{"compound": "SnHf₂GeO₈", "space_group": "Pmmm, no. 47", "method": "PBEsol", "electron effective mass [mₑ]": 0.36}
{"compound": "CsGaSe3", "space_group": "Cc", "system": "+1.5% shear strain between [100] and [010]", "method": "PBEsol", "electron effective mass [mₑ]": 0.75}
{"compound": "ordered Zr₀.₇₅Ti₀.₂₅O₂", "space_group": "Pmm2, no. 25", "method": "r²SCAN", "remark": "doubtful", "electron effective mass [mₑ]": 2.68}
{"compound": "Mg₂HgSeTe₂", "space_group": "C222, no. 21", "method": "BLYP", "electron effective mass [mₑ]": 0.08}
{"compound": "Al₂In₃AsSb₄", "space_group": "Imm2, no. 44", "method": "mTASK", "electron effective mass [mₑ]": 0.08}
{"compound": "SrHfP2O8", "space_group": "P-3", "method": "LDA", "electron effective mass [mₑ]": 0.63}
{"compound": "AlSrGeH", "space_group": "P3m1, no. 156", "system": "(101̄0) biaxial strain, ε = -1%", "method": "MS2", "electron effective mass [mₑ]": 0.27}
{"compound": "pyrochlore Zr₂La₂O₇", "system": "+2.4% biaxial strain parallel to (111), zero out-of-plane strain", "method": "r²SCAN", "remark": "doubtful", "electron effective mass [mₑ]": 1.09}
{"compound": "SnBa₂Te₃", "space_group": "P3̄m1, no. 164", "method": "mBEEF", "electron effective mass [mₑ]": 0.32}
{"compound": "C8H20Cu2I2N4S4", "space_group": "P-1", "system": "at 2 GPa", "method": "LDA", "remark": "doubtful", "electron effective mass [mₑ]": 4.10}
{"compound": "Cu₂Sb₂O₂SSe", "space_group": "P4mm, no. 99", "method": "r2SCAN+D3(BJ)", "electron effective mass [mₑ]": 0.24}
{"compound": "SiO2", "space_group": "P6222", "system": "-1.6% uniaxial strain along [0001]", "method": "r²SCAN", "electron effective mass [mₑ]": 0.53, "experimental value": "SiO2 (amorphous): electron mass = 0.5 m_e (film, tunnelling effective mass, thermally grown thin oxide, Fowler-Nordheim tunnelling)"}
{"compound": "K4HgP2", "space_group": "R-3m", "method": "GLLB-SC", "electron effective mass [mₑ]": 0.38}
{"compound": "chalcopyrite AgGaS2", "space_group": "I-42d", "system": "+1.6% biaxial strain in the (100) plane", "method": "HSE06", "electron effective mass [mₑ]": 0.19}
{"compound": "VCu₂NaTe₄", "space_group": "P4̄2m, no. 111", "method": "PBEsol", "electron effective mass [mₑ]": 1.67}
{"compound": "C₁₆H₁₀ZnN₄O₂", "space_group": "P1̄, no. 2", "system": "P = 1 GPa", "method": "PBEsol+D3(BJ)", "remark": "doubtful", "electron effective mass [mₑ]": 6.71}